Benchmark for rutile GeO2 (P42/mnm)

### Bulk modulus
| source | value | notes |
|---|---|---|
| DFT (PBE) | 202 GPa | calculated |
| vdW-DF2 | 171 GPa | calculated |
| BLYP | 180 GPa | calculated |
| hybrid DFT (HSE06) | 253 GPa | calculated |
| revPBE, Reuss's bound, as under hydrostatic pressure | 177 GPa | calculated |
| RPBE, Reuss's bound, as under hydrostatic pressure | 170 GPa | calculated |
| optB86b-vdW | 222 GPa | calculated |
| rev-vdW-DF2 | 201.2 GPa | calculated |
| rev-vdW-DF2, Reuss's bound, as under hydrostatic pressure | 211 GPa | calculated |
| SevenNet-0 (machine-learned potential) | 195.8 GPa | calculated |
| revPBE | 187 GPa | calculated |
| PBE0 | 255 GPa | calculated |
| r2SCANh | 265 GPa | calculated |
| r2SCAN0 | 284 GPa | calculated |
| expt. | 257.6 GPa | rutile structure, 298 K, adiabatic |

### C66
| source | value | notes |
|---|---|---|
| AM05 | 238 GPa | calculated |
| hybrid DFT (HSE06) | 262 GPa | calculated |
| DFT (PBEsol) | 244 GPa | calculated |
| DFT (PBE) | 224 GPa | calculated |
| BLYP | 206 GPa | calculated |
| vdW-DF3-opt2 | 241 GPa | calculated |
| HSEsol | 276 GPa | calculated |
| r2SCAN+D3 | 268 GPa | calculated |
| optB88-vdW | 236 GPa | calculated |
| DFT (r2SCAN) | 262 GPa | calculated |
| PBE0 | 263 GPa | calculated |
| r2SCAN+D4 | 268 GPa | calculated |
| SCAN | 258 GPa | calculated |
| DFT (LDA) | 262 GPa | calculated |
| expt. | 258.4 GPa | rutile structure, 298 K |

### Debye temperature
| source | value | notes |
|---|---|---|
| CHGNet 0.3.0 (machine-learned potential) | 633.8 K | calculated |
| PET-OMAD-S+D3(BJ) (machine-learned potential) | 698.3 K | calculated |
| MACE-MPA-0+D3(BJ) (machine-learned potential) | 732.3 K | calculated |
| PET-OMAD-S (machine-learned potential) | 717.4 K | calculated |
| DFT (r2SCAN) | 775.7 K | calculated |
| DFT (LDA) | 740.1 K | calculated |
| SevenNet-0 (machine-learned potential) | 681.1 K | calculated |
| r2SCAN, from the elastic constants | 755 K | calculated |
| RPBE | 699.2 K | calculated |
| DFT (PBE) | 701.8 K | calculated |
| rev-vdW-DF2 | 719.2 K | calculated |
| hybrid DFT (HSE06) | 775 K | calculated |
| DFT (PBEsol) | 727.7 K | calculated |
| PBEsol+D3(BJ) | 519.2 K | calculated |
| expt. | 870 K | tetragonal |